DFT (PBE) gives Sr2HfRuO6 in I4/m (+2% biaxial strain in the (100) plane, other dimensions held) a mean distance to the nearest neighbour of 2.166 Å, a shortest distance from Sr to its first shell of neighbours of 2.696 Å and a longest distance from Sr to its first shell of neighbours of 3.122 Å.